Calculated properties

Crystal  Symmetry  Case  Functional  Remark  Result
Ca2RhPt3  R-3m  +6.75% shear strain between [1-100] and [0001]  PBEsol  -  DOS within ~0.2 eV of E_F 0.427 states/eV per atom; E_strain 17.71 meV/atom; shear stress 4.675 GPa
InSc3SeTe5  R3m  -  vdW-DF2  doubtful: the gap is so narrow that the bands may be inverted  direction-averaged hole mass m_h (harmonic mean) 0.537 mₑ
Ge7C  Amm2  +1.6% biaxial strain in the (001) plane  LDA  -  V/N 19.4 Å³/atom
Sr4MgTe5  R-3m  -  r²SCAN  -  calculated minimum direct band gap 2.759 eV
Ti3NbC2N2  P4mm  on the lattice of Ti3VC2N2  PBEsol  -  DOS within ~0.2 eV of E_F 0.355 states/eV per atom
CaS2  I4/mcm  -  LDA  -  V/N 19.5 Å³/atom
RbLiPtF6  P312  -  r²SCAN  -  minimum optical phonon frequency ω_min at the Γ point (imaginary modes negative) 62.04 cm^-1; mean high-frequency relative permittivity 2.137; n_∞ (orientational average) 1.462; linear birefringence (e-ray index minus o-ray index) -0.042
AsNO  P-4  -  AM05  -  calculated minimum direct band gap 2.084 eV
Mn6AlGaN2  Fm-3m  -  rMS-RPBEl  -  E_f -0.23 eV atom⁻¹
CsRbK2ZnP2  R3m  -  PBEsol+U  -  direction-averaged hole mass m_h (harmonic mean) 1.481 mₑ
HfCoGe2  P4/nmm  +3% biaxial strain in the (110) plane  HSE06  without LO-TO splitting  ω_max(Γ) 320 cm^-1
YCuIn  P63/mmc  on the lattice of ScCuIn  SCAN+rVV10  -  DOS within ~0.2 eV of E_F 0.504 states/eV per atom